| compound | case | method | shortest distance from the central arsenic atom to a ligand fluorine atom [Å] | max. central atom-ligand distance d(As-F) [Å] | d(As–Cl) [Å] | narrowest Cl–As–F angle [degrees] | max. bond angle Cl-As-F [degrees] | bond angle ∠(F–As–F) [degrees] |
|---|---|---|---|---|---|---|---|---|
| gaseous AsF2Cl⁻ | doublet, anion of: chlorodifluoroarsine | ωB97X-D3(BJ) | 1.759 | 1.859 | 2.566 | 87 | 176 | 88 |